Calculated properties

| Formula | Symmetry | Case | Functional | Remark | Result |
|---|---|---|---|---|---|
| gas-phase oxygen transfer RhCp + N2O → RhOCp + N2 | - | - | transition-state theory with Eckart tunneling on PBE0-D3(BJ)//ωB97X-D3(BJ) | the same calculation in ωB97M-V missed its lab check on rates; needs a change of spin, so may be far slower; overstated, as the saddle lies below the reactants | log10 of the rate constant in cm³ molecule⁻¹ s⁻¹ (100 °C, triplet path, high-pressure limit) -10.2; log10 of the rate constant in cm³ molecule⁻¹ s⁻¹ (200 °C, triplet path, high-pressure limit) -10.7; log10 of the rate constant in cm³ molecule⁻¹ s⁻¹ (300 °C, triplet path, high-pressure limit) -11.0; log10 of the rate constant in cm³ molecule⁻¹ s⁻¹ (400 °C, triplet path, high-pressure limit) -11.2 |
| vapor-phase SiCl$_2$(NH$_3$) splitting into neutral SiCl$_2$ and NH$_3$ fragments | - | - | CCSD(T)//ωB97X-D3(BJ) | not checked against measurements | bond dissociation energy at 0 K 0.83 eV |
| PtSi(011) surface reaction SiClOC(CH$_3$)(CHC(CH$_3$)(O)) → SiOC(CH$_3$)(CHC(CH$_3$)(O)) + Cl (all species adsorbed, Si termination, axes b < a < c) | - | - | harmonic transition-state theory on RPBE//rev-vdW-DF2 | - | log10 of the forward rate constant in s⁻¹ (200 °C) 6.7; log10 of the forward rate constant in s⁻¹ (300 °C) 7.7; log10 of the forward rate constant in s⁻¹ (400 °C) 8.4; log10 of the backward rate constant in s⁻¹ (300 °C, per site at unit coverages) 7.3 |
| Ge(100)-(2×1), with one H on each dimer atom | - | reaction Ge-H* + SiH3(NiPr2) → Ge-SiH3* + HNiPr2 (ligand exchange on a hydrogen-ended surface), 1.28 nm² cell | r2SCAN+rVV10 | not checked against measurements | activation barrier (from the adsorbed state) 0.56 eV; transition-state energy (relative to the separated reactants) 0.10 eV; reverse barrier (from the adsorbed products) 0.51 eV; overall barrier (largest rise from any state to a later one, desorption included) 0.56 eV |
| amorphous InGaZnO$_4$ | - | In atom (with a share of the trapped electrons; neighbours O at 2.08, 2.11, 2.12 and 2.63 Å; nearest metal In at 2.68 Å; 3.21 Å from the defect) at interstitial H (charge -1; as a hydroxyl; nearest metals Ga at 2.5 Å, Zn at 2.7 Å, In at 3.0 Å, In at 3.2 Å and Zn at 3.6 Å) | HSE06 on r2SCAN geometries | such values missed their lab check, which had only other elements; a learned potential made the glass; metals trap two of the electrons, and in HSE06 such forms are almost never as stable as charge +1; includes a lasting rearrangement of the glass; the sign means little, as η is near 1 | quadrupole coupling C_Q of ¹¹⁵In 226 MHz; field-gradient asymmetry η 0.94 |
| clean W(110) | - | reaction [C5H7O2]* + AlMe2(OiPr) → Me* + [C5H7O2]AlMe(OiPr)* (AlMe2(OiPr) = isopropoxodimethylaluminium) at a full inhibitor layer of acetylacetone (enol) (bound by Hacac → C5H7O2* + ½ H2; 2.7 per nm²), 1.48 nm² supercell | r2SCAN+rVV10 | not checked against measurements; from a constrained structure, not a true saddle | transition-state energy (relative to the separated reactants) 0.25 eV; activation barrier (from the adsorbed state) 0.85 eV |
| ZrNiAl-type LaPtSn | - | r2SCAN-optimized geometry | r2SCAN + Boltzmann transport with a constant mean free path | not checked against measurements | transverse orbital magnetoresistance Δρ/ρ (averaged over three axes, with field times mean free path at 100 T nm) 1.2 %; transverse orbital magnetoresistance Δρ/ρ (averaged over three axes, with field times mean free path at 1000 T nm) 51 %; longitudinal orbital magnetoresistance Δρ/ρ (averaged over three axes, with field times mean free path at 100 T nm) 0.26 %; longitudinal orbital magnetoresistance Δρ/ρ (averaged over three axes, with field times mean free path at 1000 T nm) 5.3 % |
| a 4-atom Pd cluster on bare AlN(10-10) | - | lowest form found, unreacted with the surface | rev-vdW-DF2 | the same calculation in r2SCAN+rVV10 missed its lab check | binding energy per atom against isolated adatoms (positive if bound) 0.33 eV; energy to detach one atom as an isolated adatom 0.65 eV; energy per atom relative to the bulk metal 0.86 eV; binding energy per atom against free atoms (positive if bound) 3.16 eV; energy to split into adsorbed clusters of 2 and 2 atoms 0.62 eV |
| surface step cyclo[CH(SiI$_3$)CHCHCHCH]* → (Cp)* + SiI$_3$* on the Ru/Si-terminated CsCl-type RuSi(110) surface | - | - | r2SCAN+rVV10//rev-vdW-DF2 | the same calculation in rev-vdW-DF2 missed its lab check | activation barrier from the adsorbed reactant 0.90 eV; energy of the transition state relative to the gas-phase reactant -0.81 eV |
| YNiGa2 | Cmcm | r2SCAN structure, axes a < c < b | PBEsol | - | product ρλ of resistivity and mean free path (constant mean free path, along a) 11.8 ×10⁻¹⁶ Ω m²; product ρλ of resistivity and mean free path (constant mean free path, along b) 21.1 ×10⁻¹⁶ Ω m²; product ρλ of resistivity and mean free path (constant mean free path, along c) 25.5 ×10⁻¹⁶ Ω m²; product ρλ of resistivity and mean free path (constant mean free path, from the conductivity's mean over directions) 17.5 ×10⁻¹⁶ Ω m² |
| monoclinic HfO$_2$, space group P21/c, with Ce substituted on 12.5% of the cation sublattice | - | +2% biaxial strain relative to the polar phase's (001) plane, lowest-energy orientation for this phase, one Hf$_{28}$Ce$_4$O$_{64}$ SQS cell | r2SCAN+rVV10 | - | density 9.617 g/cm³; effective polar phonon frequency 325 cm-1 |
| wurtzite Al0.75Sc0.25N with Y on 16.7% of the cation sites | - | (0001) film at 0% biaxial strain, one quasi-random Al28Sc12Y8N48 cell, uniform polarization reversal through the layered hexagonal structure | PBEsol | - | spontaneous polarization (half the charge switched along c) 97.6 μC/cm² |